DFT results

Compound & System & Method & Remark & Result \\
\hline
Mo(110) (clean surface) & reaction Et2S → C4H9S* + H* (by C-H scission; Et2S = diethyl sulfide), 1.12 nm² cell, gas at 10 Pa & transition-state theory on r2SCAN+rVV10 & this method missed its lab check on sticking probabilities; assumes that the H is carried off & base-10 logarithm of the per-site net rate in s⁻¹ at 150 °C, assuming no competing reactions 4.4; base-10 logarithm of the per-site net rate in s⁻¹ at 250 °C, assuming no competing reactions 4.4; base-10 logarithm of the per-site net rate in s⁻¹ at 350 °C, assuming no competing reactions 4.3; base-10 logarithm of the per-site net rate in s⁻¹ at 450 °C, assuming no competing reactions 4.3 \\
a-HfO2 slab with 6.7 surface OH per nm² & reaction HfI4 → HfI3* + I*, 1.19 nm² cell, gas at 10 Pa & transition-state theory on r2SCAN+rVV10 & this method missed its lab check on sticking probabilities; one patch of a glass that a learned potential made; the product can fall back, so it assumes a further step that takes 1 s & base-10 logarithm of the per-site net rate in s⁻¹ at 150 °C, assuming no competing reactions -5.0; base-10 logarithm of the per-site net rate in s⁻¹ at 250 °C, assuming no competing reactions -4.1; base-10 logarithm of the per-site net rate in s⁻¹ at 350 °C, assuming no competing reactions -3.5; base-10 logarithm of the per-site net rate in s⁻¹ at 450 °C, assuming no competing reactions -3.1 \\
H-terminated 4H-SiC(0001) (one H per surface Si atom) & reaction Si-H* + MoO2Cl2 → Si-Cl* + MoHO2Cl, 0.98 nm² cell, gas at 10 Pa & transition-state theory on rev-vdW-DF2//r2SCAN+rVV10 & this method missed its lab check on sticking probabilities; on the hexagonally stacked one of this polytype's two terraces; with estimated vibrations & base-10 logarithm of the per-site net rate in s⁻¹ at 150 °C, assuming no competing reactions -16.8; base-10 logarithm of the per-site net rate in s⁻¹ at 250 °C, assuming no competing reactions -13.7; base-10 logarithm of the per-site net rate in s⁻¹ at 350 °C, assuming no competing reactions -11.6; base-10 logarithm of the per-site net rate in s⁻¹ at 450 °C, assuming no competing reactions -10.1 \\
a-Ta2O5 slab with 4.7 surface OH per nm² & reaction BuSH → SBu* + H* (by S-H scission; BuSH = butanethiol), 1.27 nm² cell, gas at 10 Pa & transition-state theory on r2SCAN+rVV10 & this method missed its lab check on sticking probabilities; one patch of a glass that a learned potential made; the product can fall back, so it assumes a further step that takes 1 s; the slab has a lower form; with estimated vibrations & base-10 logarithm of the per-site net rate in s⁻¹ at 150 °C, assuming no competing reactions -7.0; base-10 logarithm of the per-site net rate in s⁻¹ at 250 °C, assuming no competing reactions -8.3; base-10 logarithm of the per-site net rate in s⁻¹ at 350 °C, assuming no competing reactions -9.4; base-10 logarithm of the per-site net rate in s⁻¹ at 450 °C, assuming no competing reactions -10.1 \\
Cu(111) (clean surface) & reaction AcOH → OAc* + H* (by O-H scission; AcOH = acetic acid), 0.88 nm² cell, gas at 10 Pa & transition-state theory on optB88-vdW//r2SCAN+rVV10 & r2SCAN+rVV10 missed its lab check on sticking probabilities; assumes that the H is carried off & base-10 logarithm of the per-site net rate in s⁻¹ at 150 °C, assuming no competing reactions 0.3; base-10 logarithm of the per-site net rate in s⁻¹ at 250 °C, assuming no competing reactions 0.4; base-10 logarithm of the per-site net rate in s⁻¹ at 350 °C, assuming no competing reactions 0.6; base-10 logarithm of the per-site net rate in s⁻¹ at 450 °C, assuming no competing reactions 0.7 \\
amorphous Si3N4 with 4.3 NH2 and 4.3 NH per nm² & reaction N-H* + MoCl5 → N-MoCl4* + HCl at a full inhibitor layer of hexafluoroacetylacetone (enol) (bound by Hhfac + NH2* → C5HO2F6* + NH3; 1.7 per nm²), less one molecule per cell,, 1.16 nm² cell, gas at 10 Pa & transition-state theory on r2SCAN+rVV10 & not checked against measurements; its edge-sharing tetrahedra may be unusually reactive; one patch of a glass that a learned potential made; the slab has a lower form; with estimated vibrations & base-10 logarithm of the per-site net rate in s⁻¹ at 250 °C, assuming no competing reactions 0.3; base-10 logarithm of the per-site net rate in s⁻¹ at 400 °C, assuming no competing reactions 0.0; base-10 logarithm of the per-site net rate in s⁻¹ at 550 °C, assuming no competing reactions -0.1 \\
methylated a-SiO2 (SiOCH model) with 2.8 Si-CH3 and 1.4 OH per nm² & reaction O-[C4H12NSi]* + MoO2Cl2 → O-MoOCl2(O[C4H12NSi])* at a full inhibitor layer of bis(dimethylamino)dimethylsilane (bound by SiMe2(NMe2)2 + H* → SiC4H12N* + C2H7N; 0.7 per nm²), 1.45 nm² cell, gas at 10 Pa & transition-state theory on rev-vdW-DF2//r2SCAN+rVV10 & not checked against measurements; from a constrained structure, not a true saddle; one patch of a glass that a learned potential made; the product can fall back, so it assumes a further step that takes 1 s; the slab may have a lower form; with estimated vibrations & base-10 logarithm of the per-site net rate in s⁻¹ at 250 °C, assuming no competing reactions -13.4; base-10 logarithm of the per-site net rate in s⁻¹ at 400 °C, assuming no competing reactions -11.6; base-10 logarithm of the per-site net rate in s⁻¹ at 550 °C, assuming no competing reactions -11.8 \\
a-Al2O3 slab with 7.2 surface OH per nm² & reaction tBuCOOH → O2CtBu* + H* (by O-H scission; tBuCOOH = pivalic acid), 1.11 nm² cell, gas at 10 Pa & transition-state theory on rev-vdW-DF2//r2SCAN+rVV10 & this method missed its lab check on sticking probabilities; includes a surface proton's move; one patch of a glass that a learned potential made; the product can fall back, so it assumes a further step that takes 1 s; the slab has a lower form; with estimated vibrations & base-10 logarithm of the per-site net rate in s⁻¹ at 150 °C, assuming no competing reactions 0.3; base-10 logarithm of the per-site net rate in s⁻¹ at 250 °C, assuming no competing reactions -0.7; base-10 logarithm of the per-site net rate in s⁻¹ at 350 °C, assuming no competing reactions -2.7; base-10 logarithm of the per-site net rate in s⁻¹ at 450 °C, assuming no competing reactions -4.2 \\
TiN(100) (clean surface) & reaction EtOH → C2H5O* + H* (by C-H scission, on the surface's metal atoms; EtOH = ethanol), 1.16 nm² cell, gas at 10 Pa & transition-state theory on rev-vdW-DF2//r2SCAN+rVV10 & this method missed its lab check on sticking probabilities; assumes that the H is carried off; with estimated vibrations & base-10 logarithm of the per-site net rate in s⁻¹ at 150 °C, assuming no competing reactions -11.0; base-10 logarithm of the per-site net rate in s⁻¹ at 250 °C, assuming no competing reactions -8.8; base-10 logarithm of the per-site net rate in s⁻¹ at 350 °C, assuming no competing reactions -7.4; base-10 logarithm of the per-site net rate in s⁻¹ at 450 °C, assuming no competing reactions -6.3 \\
bare Ru(0001) & reaction RuCp2 → C10H9Ru* + H* (by C-H scission; RuCp2 = bis(cyclopentadienyl)ruthenium) at a full inhibitor layer of acetic acid (bound by AcOH → C2H3O2* + ½ H2; 7.6 per nm²), 1.57 nm² cell, gas at 10 Pa & transition-state theory on optB88-vdW//r2SCAN+rVV10 & not checked against measurements; from a constrained structure, not a true saddle; the final products' energy is unknown; the inhibitors move aside, over an unknown barrier; with estimated vibrations & base-10 logarithm of the per-site net rate in s⁻¹ at 150 °C, assuming no competing reactions -72.1; base-10 logarithm of the per-site net rate in s⁻¹ at 250 °C, assuming no competing reactions -58.4; base-10 logarithm of the per-site net rate in s⁻¹ at 350 °C, assuming no competing reactions -49.0 \\
W(110) (clean surface) & reaction [C2H3N3]* + Mo(CO)6 → [C2H3N3]Mo(CO)5* + CO at a full inhibitor layer of 1,2,4-triazole (bound by triazole → C2H3N3*; 2.7 per nm²), 1.48 nm² cell, gas at 10 Pa & transition-state theory on rev-vdW-DF2//r2SCAN+rVV10 & not checked against measurements; with estimated vibrations & base-10 logarithm of the per-site net rate in s⁻¹ at 150 °C, assuming no competing reactions 3.5; base-10 logarithm of the per-site net rate in s⁻¹ at 250 °C, assuming no competing reactions 1.5; base-10 logarithm of the per-site net rate in s⁻¹ at 350 °C, assuming no competing reactions 1.7 \\
Si0.5Ge0.5(100)-(2×1) with the dangling bond of each dimer atom saturated by one Cl & reaction BCl3 → BCl2* + Cl* (with further changes of bonds, opening one of the surface's Si-Ge bonds), 1.22 nm² cell, gas at 10 Pa & transition-state theory on optB88-vdW//r2SCAN+rVV10 & r2SCAN+rVV10 missed its lab check on sticking probabilities; one random arrangement of the alloy; other bonds change too; the product can fall back, so it assumes a further step that takes 1 s & base-10 logarithm of the per-site net rate in s⁻¹ at 150 °C, assuming no competing reactions -22.4; base-10 logarithm of the per-site net rate in s⁻¹ at 250 °C, assuming no competing reactions -20.7; base-10 logarithm of the per-site net rate in s⁻¹ at 350 °C, assuming no competing reactions -19.4; base-10 logarithm of the per-site net rate in s⁻¹ at 450 °C, assuming no competing reactions -18.5 \\